otherwise clean AlAs(110), reaction CH3* → CH3(g) (desorption of a radical) at a surface Al atom, a neighbouring As bears nothing, 1.36 nm² cell by r2SCAN+rVV10 -> length of the Al-C bond before it breaks 1.95 Å